When N substituting for C in C [Fd-3m] (1.85% N) is calculated with PBEsol, the lattice parameter a is 3.558 Å, the mean distance between the dopant and its 4 nearest neighbours is 1.589 Å and the change in average atomic volume is 0.316 %.
When ordered W0.5Mo0.5N [Cm] is calculated with optB88-vdW, the average DOS within approximately ±0.4 eV of the Fermi level is 0.461 states/eV per atom.
When Al2GaPAs2 [Cm] is calculated with PBEsol0, the computed width of the largest electronic gap close to EF is 2.675 eV and the computed E_LUMO − E_HOMO is 2.675 eV.
When GeBiSbTe4 [Pm] is calculated with r2SCAN+rVV10 (remark: doubtful: the gap is so narrow that the bands may be inverted), the electron effective mass is 0.20 mₑ.